{"formula": "MoTi3S8", "sg": "Cmmm", "xc": "GFN1-xTB (tight binding)", "remark": "doubtful: it relaxed to a cell whose proportions differ from the given one's by over 8%", "average DOS within approximately ±0.4 eV of the Fermi level [states/eV per atom]": 0.880}
{"formula": "alpha-cristobalite SiO2(100) surface", "sg": "P41212", "case": "5.1 Å thick", "experiment": "SiO2 (amorphous): mean surface energy 0.259 J/m² (296 K, surface in air, HF solution calorimetry)", "xc": "PET-MAD-S 1.6 (machine-learned potential)", "surface energy per unit area [J/m2]": 0.80}
{"formula": "CdZn4Se3Te2", "sg": "R3m", "xc": "Stillinger-Weber (force field)", "min. optical phonon freq. at Γ (imag. as negative) [cm⁻¹]": 35.51}
{"formula": "KRbNiO2", "sg": "Cmcm", "xc": "r²SCAN", "maximum atom-resolved spin moment [μB]": 1.280}